Computed values

r2SCAN+rVV10 predicts that a ferroelectric Pca2_1 HfO2(111) film sandwiched between Ru(0001) electrodes under short-circuit conditions (6 cation planes thick, hcp Ru strained to fit the film, abrupt single-domain model, polarization counted from cubic fluorite, with 1/2 N added for each outermost cation at its top interface, polarized toward the top interface, at the interface that the polarization points toward) (remark: not checked against measurements) has an areal density of contacts from the film's Hf to the electrode's Ru of 29.0 per nm², a shortest length of contacts from the film's Hf to the electrode's Ru of 2.88 Å and a mean length of contacts from the film's Hf to the electrode's Ru of 3.42 Å.